1. MoOBr adsorbed on Mo(321): rev-vdW-DF2 (remark: some starts fell apart, so it may be short-lived) shortest bond from adsorbate Mo to surface Mo 2.47 Å, shortest Br–Mo bond length between adsorbate and surface 2.75 Å, shortest O–Mo bond length between adsorbate and surface 2.02 Å, internal Mo-Br bond length of the adsorbate 2.66 Å, internal Mo-O bond length of the adsorbate 2.01 Å
2. Mo(cyclo[CCHCHCHCHCH])(C6H6) adsorbed on Mo/N-terminated β-Mo2N(001): rev-vdW-DF2 shortest bond from adsorbate Mo to surface Mo 2.42 Å, shortest C–Mo bond length between adsorbate and surface 2.22 Å, longest intra-adsorbate Mo-C bond length 2.46 Å, longest C-C bond length in the adsorbate 1.51 Å